interstitial H near the interface of amorphous Al2O3 on amorphous SiO2, 4.7 Å into the amorphous SiO2 from interface 1, bonded to 1 O at charge +1, bonded to 1 Si at charge -1, Fermi level at the VBM of amorphous Al2O3, against H2 molecules
functional: HSE06
remark: one site in one model; not converged with the cell's size; not checked against measurements
formation energy (charge -1): 5.24 eV

protolytic cleavage of a ligand from ReF6 by (CH3)2NNH2 yielding Re(CH3N(CH3)NH)F5 and HF in the gas phase
functional: transition-state theory with Eckart tunneling on ωB97M-V//ωB97X-D3(BJ)
remark: this method missed its lab check on rates; overstated, as the saddle lies below the reactants; strong spin-orbit coupling is left out
log10 of the reaction probability per collision (100 °C, high-pressure limit): -4.2
log10 of the reaction probability per collision (200 °C, high-pressure limit): -4.8
log10 of the reaction probability per collision (300 °C, high-pressure limit): -5.1
log10 of the reaction probability per collision (400 °C, high-pressure limit): -5.3

wurtzite AlN co-doped with 25% Mg and 25% Zr on the cation sublattice, with the dopants restricted to every other basal plane, σ = 0, Al24Mg12Zr12N48 supercell
functional: LDA
static permittivity perpendicular to c (at fixed strain): 10.94
static permittivity along c (at fixed strain): 13.51

monoclinic ZrO2, Ta interstitial (Ta_i)
functional: r2SCAN with HSE06 band edges
remark: a lower state may be missing; spin-orbit coupling matters here, and is left out; less sure for a partly filled d or f shell; a charge may not be stable; the host's gap may be too narrow
transition level above valence band (+2/+1): 4.00 eV
transition level below conduction band (+2/+1): 1.21 eV
transition level above valence band (+1/0): 4.17 eV
transition level below conduction band (+1/0): 1.04 eV

single Cl atom interacting with a perfect free-standing graphene monolayer, at the landing position
functional: r2SCAN+rVV10
distance from the sheet's mid-plane: 2.89 Å
Bader charge of Cl: -0.50 e
magnetic moment in the PAW sphere of Cl: 0.33 μB
shortest distance from the guest Cl to the sheet's C: 2.88 Å
largest displacement of an atom of the sheet: 0.02 Å

InGaZnO4 (space group P2/m, no. 10), Ga–vacancy complex (Ga_Zn–Va_In), ordered cation arrangement, at the In site with 6 O nearest neighbours, mean distance 2.19 Å, net magnetization 2 μB in charge state 0 and 1 μB in charge state -1
functional: DD-r2SCAN + one-dimensional multiphonon theory with HSE06 coupling
remark: one charge is never the lowest (negative U); the same atoms are lower as another defect; from an extrapolated curve; other routes probably dominate; such values missed their lab check badly, and real capture can be far faster
direct multiphonon capture cross-section at 300 K (hole capture at charge -1): 2.1e-15 cm²

AlF3 + BBr3 → AlBrF2 + BBr2F (gas-phase ligand exchange)
functional: PW6B95-D3(BJ)//ωB97X-D3(BJ)
remark: not checked against measurements
reaction enthalpy at 298 K: -45.4 kJ/mol

vacant Ge site near the boundary between GeO2 and a Ge(001) substrate, 2.1 Å into the Ge from interface 1, at a site bonded to 4 Ge
functional: HSE06
remark: one site in one model; one charge is only metastable; the defect moves or rebonds away from this site; includes a wider rearrangement of the stack; not converged with the cell's size; this method missed its lab check; includes rebonding
vertical level above valence band of Ge (charge -3 to -2): 0.80 eV
relaxation energy after the vertical transition (charge -3 to -2): 0.80 eV
mass-weighted displacement ΔQ between the charge states (-2/-3): 37.0 amu^½ Å

4H-SiC, B–Sc complex (B_Si–Sc_Si), 4H polytype, charge -1, Cs symmetry, local vibrational mode: the 2nd highest of 4, mostly of atoms other than the defect's B, in a phonon gap
functional: PBEsol at r2SCAN's lattice
remark: its lab check passed, but had no case like this
harmonic wavenumber: 685 cm-1

the reaction SiHCl3* → SiHCl2* + Cl* on Ni-terminated δ-Ni2Si(100) (axes b < a < c) precovered with 5.7 Cl per nm², 1.05 nm² cell
functional: RPBE//rev-vdW-DF2
remark: the layer rearranges into a higher form than its reference, and a lower one may exist; the barrier may be too high, as the path starts above the reactants' lowest state
reverse activation barrier from the separately adsorbed products: 1.15 eV

a-Ga-Zn-O (cation ratio Ga:Zn = 1:1), Ga atom (bonded to 4 O; 3.84 Å from the defect) at an O vacancy holding two H (charge 0; as two H on metals; the missing O was bonded to 2 Ga and 1 Zn; nearest metals Ga at 1.8 Å, Ga at 2.1 Å, Zn at 2.1 Å, Ga at 3.5 Å and Zn at 3.7 Å)
functional: r²SCAN
remark: such values missed their lab check; a learned potential made the glass
quadrupole coupling C_Q of ⁷¹Ga: -24.1 MHz
field-gradient asymmetry η: 0.37

cubic diamond (C), Al–Mg complex (Al_C–Mg_C), charge 0, spin 1/2, about Cs symmetry, nucleus: C with 3 C at 1.48 to 1.63 Å, 1 Mg at 1.83 Å and 1 Al at 2.23 Å, 3.02 Å from the atom with the most spin, mean of 2 alike
functional: PBEsol on HSE06 geometries
isotropic ¹³C hyperfine coupling a: 16.2 MHz
axial ¹³C hyperfine coupling b (A∥ = a + 2b): 8.60 MHz
net spin on the atom (in its Voronoi cell): 0.071 electrons